Calculated properties

Sc3SiC in Pm-3m; DFT (PBEsol); transverse speed of sound in a polycrystal: 5.185 km/s; elastic Debye temperature: 664.1 K